Formula, Space group, Case, Theory, Remark, Result, measured
Gd7ScMo6O30, R-3, temperature: 300, Boltzmann equation in the hybrid HSE06, without scattering by spins, mean lattice thermal conductivity at 300 K by the Boltzmann equation in HSE06 1.42 W/(m K); lattice thermal conductivity in its worst direction at 300 K by the Boltzmann equation in HSE06 1.38 W/(m K); ratio of the best direction's lattice thermal conductivity to the worst's at 300 K by the Boltzmann equation in HSE06 1.09, -
kyanite (Al2SiO5), -, temperature: 300, Boltzmann equation in the hybrid HSE06, -, "mean lattice thermal conductivity at 300 K by the Boltzmann equation in HSE06 22.07 W/(m K); lattice thermal conductivity in HSE06 at 300 K in the worst direction 20.1 W/(m K); ratio of the best direction's lattice thermal conductivity to the worst's at 300 K by the Boltzmann equation in HSE06 1.26; mean width of the phonons, as a share of their frequency, at 300 K by the Boltzmann equation in HSE06 0.80 %; share of the lattice thermal conductivity that is tunnelling between modes at 300 K by the Boltzmann equation in HSE06 3.92 %", "thermal conductivity = 14.2 W/(m K) (kyanite, polycrystal, 298 K)"
GaCrO3, "R3c, no. 161", temperature: 300, Boltzmann equation in the hybrid HSE06, without scattering by spins, mean lattice thermal conductivity at 300 K by the Boltzmann equation in HSE06 18.46 W/(m K); lattice thermal conductivity in HSE06 at 300 K in the worst direction 17.6 W/(m K); ratio of the best direction's lattice thermal conductivity to the worst's at 300 K by the Boltzmann equation in HSE06 1.15, -
Co2Al4O9, P-3c1, temperature: 300, Boltzmann equation in the hybrid HSE06, -, "mean lattice thermal conductivity at 300 K by the Boltzmann equation in HSE06 34.95 W/(m K); lattice thermal conductivity in HSE06 at 300 K in the worst direction 34.8 W/(m K); ratio of the best direction's lattice thermal conductivity to the worst's at 300 K by the Boltzmann equation in HSE06 1.02; mean width of the phonons, as a share of their frequency, at 300 K by the Boltzmann equation in HSE06 0.53 %; share of the lattice thermal conductivity that is tunnelling between modes at 300 K by the Boltzmann equation in HSE06 1.72 %", -
PbSnIr2O6, "P63/m, no. 176", temperature: 300, Boltzmann equation in the hybrid HSE06, -, "mean lattice thermal conductivity at 300 K by the Boltzmann equation in HSE06 11.02 W/(m K); lattice thermal conductivity in HSE06 at 300 K in the worst direction 2.61 W/(m K); ratio of the lattice thermal conductivity in HSE06 at 300 K in the best direction to that in the worst 5.8; mean width of the phonons, as a share of their frequency, in HSE06 at 300 K 0.9 %; share of the lattice thermal conductivity that is tunnelling between modes at 300 K by the Boltzmann equation in HSE06 3.31 %", -
AlSi3C3N, "P3m1, no. 156", temperature: 300, Boltzmann equation in the hybrid HSE06, -, "mean lattice thermal conductivity at 300 K by the Boltzmann equation in HSE06 324.86 W/(m K); lattice thermal conductivity in its worst direction at 300 K by the Boltzmann equation in HSE06 232.69 W/(m K); ratio of the best direction's lattice thermal conductivity to the worst's at 300 K by the Boltzmann equation in HSE06 1.59; mean width of the phonons, as a share of their frequency, at 300 K by the Boltzmann equation in HSE06 0.15 %; share of the lattice thermal conductivity that is tunnelling between modes at 300 K by the Boltzmann equation in HSE06 0.04 %", -
BaPbLa2Ga2O8, "P21, no. 4", temperature: 300, Boltzmann equation in the hybrid HSE06, -, "mean lattice thermal conductivity at 300 K by the Boltzmann equation in HSE06 1.30 W/(m K); lattice thermal conductivity in its worst direction at 300 K by the Boltzmann equation in HSE06 1.26 W/(m K); ratio of the best direction's lattice thermal conductivity to the worst's at 300 K by the Boltzmann equation in HSE06 1.06; mean width of the phonons, as a share of their frequency, in HSE06 at 300 K 4.3 %; share of the lattice thermal conductivity that is tunnelling between modes at 300 K by the Boltzmann equation in HSE06 34.24 %", -
Sr2Sb2O5, "P21/m, no. 11", temperature: 300, Boltzmann equation in the hybrid HSE06, -, "mean lattice thermal conductivity at 300 K by the Boltzmann equation in HSE06 2.57 W/(m K); lattice thermal conductivity in its worst direction at 300 K by the Boltzmann equation in HSE06 1.14 W/(m K); ratio of the best direction's lattice thermal conductivity to the worst's at 300 K by the Boltzmann equation in HSE06 3.11; mean width of the phonons, as a share of their frequency, in HSE06 at 300 K 3.0 %; share of the lattice thermal conductivity that is tunnelling between modes at 300 K by the Boltzmann equation in HSE06 8.75 %", -